Calculated properties

compound; space group; case; experimental value; method; remark; result
ZrLi; P4/nmm; (100) surface, 9.0 Å slab; -; PBEsol; -; surface energy 1.22 J/m2
Rb2CaHfSe4; C2/m; (010) surface, 8.1 Å film; -; LDA; -; ionization energy 4.56 eV
B20 NiSi; P213; (001) surface, 6.8 Å film; bulk NiSi (Pnma): band gap = 0 eV (metallic, no gap); PW91; -; theoretical band gap 0.00 eV
KNaSe; F4̄3m; (110) surface, 12.9 Å slab; -; r2SCAN; -; surface energy 0.25 J/m2
CuPt-ordered GaP₀.₅As₀.₅; -; (112̄0) surface, 8.0 Å slab; -; PBE+D3(BJ); -; electron affinity 3.97 eV
GeSb₂Se₄; R3m; -; -; rev-vdW-DF2; doubtful: the gap is so narrow that the bands may be inverted; hole mass (harmonic mean over directions) 0.145 m_e
BaCd₁₁; I4₁/amd; point defect Hg_Cd (site 2 of 3), 1 out of 22; -; SevenNet-0 (machine-learned potential); -; substitution energy 0.01 eV
HfCoNiSi₂; I4̄m2; (100) surface, 5.5 Å slab; -; PBE; -; work function 4.32 eV
ordered Hf₀.₅Zr₀.₅S₂; -; freestanding sheet; -; HSE06; -; electron affinity 5.02 eV
ordered AgBr₀.₅Cl₀.₅; P4/mmm; -; -; PET-OMAD-S (machine-learned potential); -; bulk modulus 52 GPa
BPS4; I222; Ge substituting for P, under +2.4% of biaxial strain in the (001) plane, 16.7% Ge; -; rev-vdW-DF2; -; "lattice constant a 5.394 Å; lattice constant b 5.733 Å; lattice constant c 8.483 Å; mean distance from the doped site to its 4 nearest neighbours 2.228 Å; change in volume per atom 0.207 %"
ordered GaSe₀.₅S₀.₅; -; freestanding sheet; -; HSE06; -; ionization energy 6.51 eV
ordered Hf₀.₂₅Zr₀.₇₅S₂; P1; neutral point defect Fᵢ, relative to the pure elements, supercell of 24 atoms; -; PBEsol; -; formation energy -1.91 eV
ScGa₂AlO₆; R3; point defect Mg_Ga (site 2 of 2), 1 out of 8; -; PBE; -; "net spin moment of the cell 0.998 μB; largest spin moment on one atom 0.074 μB"
MgTe; -; (10-10) film, about 7 Å thick; -; PBE; -; ionization energy 5.64 eV
ordered SnSe₀.₂₅S₁.₇₅; P3m1; -; -; MACE-MPA-0+D3(BJ) (machine-learned potential); -; elastic constant C44 12.88 GPa
Sn2SiGe3; Cmc21; -; -; PET-MAD-S 1.6 (machine-learned potential); -; volume 26.1 Å³/atom
elemental iron; Fm3̄m; (001) surface, 5.5 Å slab; -; WC; -; net magnetic moment 2.51 μB/atom
rock-salt silver monochloride; Fm3̄m; (001) surface, 5.4 Å slab; AgCl (Fm-3m): electron affinity = 3 eV; r²SCAN+rVV10; -; electron affinity 4.19 eV
HfV₂C₃; Immm; -; -; PBE; doubtful: it includes the strain energy of another functional's geometry; formation energy -0.55 eV/atom
RbKSn₈P₆O₂₄; R3; -; -; LAK; -; volume 17.7 Å³/atom
TiSTe; -; neutral point defect v_Ti in a sheet, supercell of 36 atoms at an in-plane biaxial strain of +1%; -; r2SCAN; doubtful; work function 5.59 eV
InScO₃; R3c; (112̄0) surface, 5.5 Å slab; -; r2SCAN; -; ionization energy 6.73 eV
Mg₄ZnCd₃Te₈; R3m; -; -; PBEsol; -; mean electron effective mass 0.11 m_e